Simulation summary

rock-salt ZrN [Fm-3m] / r2SCAN / electronic DOS in a window of about ±0.2 eV centered on the Fermi energy 0.327 states/eV per atom / Fermi velocity averaged over the Fermi surface 10.38 10⁵ m/s
Ba2ScTaO6 [P4/mmm] / LDA (remark: doubtful: it includes the strain energy of another functional's geometry) / enthalpy of formation -3.53 eV atom⁻¹